Simulation summary

r2SCAN+rVV10 run on K3NdSm2Te6 (space group C2/m) finished: hole eff. mass (b direction) = 0.39 m₀, m_h* (∥ a) = 0.39 m₀, m_h* (⊥ ab plane) = 2.0 m₀
r2SCAN run on tetragonal Sr2Pd3CuAl4 (space group No. 115) finished: absorption cross section per unit volume of a small sphere in water from 400 to 700 nm = 35 μm²/μm³, absorption cross section per unit volume of a small sphere in water from 700 to 1350 nm = 3.7 μm²/μm³
r2SCAN run on tetragonal Ti8PdSi2Bi4 (space group No. 121) finished: Ti 3d contribution to N(E_F) in states per eV per Ti atom = 1.15, Pd 4d contribution to N(E_F) in states per eV per Pd atom = 0.28, Si 3p contribution to N(E_F) in states per eV per Si atom = 0.043, Bi 6s contribution to N(E_F) in states per eV per Bi atom = 0.008, Bi 6p contribution to N(E_F) in states per eV per Bi atom = 0.21
r2SCAN run on hexagonal Ba2Zn2As2O (space group No. 194) finished: elastic stiffness constant C11 = 110 GPa, elastic stiffness constant C12 = 49.0 GPa, elastic stiffness constant C13 = 30.7 GPa, elastic stiffness constant C33 = 96.0 GPa, elastic stiffness constant C44 = 43.8 GPa
r2SCAN+rVV10 run on LuTiO3I (space group C2/m) finished: ΔE_f = -3.15 eV per atom
r2SCAN run on orthorhombic Sr3IrZn (space group No. 59) finished: interband ε_2 at 3 eV = 9.3, interband ε_2 at 5 eV = 2.7
r2SCAN run on AmZnPO (space group R-3m) finished: interband ε_2 at 0.5 eV = 26, interband ε_2 at 0.75 eV = 15, interband ε_2 at 1 eV = 9.8, interband ε_2 at 1.25 eV = 4.4, interband ε_2 at 1.5 eV = 2.0, interband ε_2 at 2 eV = 2.4
r2SCAN run on tetragonal La2CuGa4Al3 (space group No. 115) finished: Ga 4s PDOS per atom integrated over occupied states = 1.0, band center ε_4s − E_F of occupied Ga states = -7.04 eV, Ga 4p PDOS per atom integrated over occupied states = 2.3, band center ε_4p − E_F of occupied Ga states = -3.25 eV, Al 3p PDOS per atom integrated over occupied states = 2.0, band center ε_3p − E_F of occupied Al states = -3.84 eV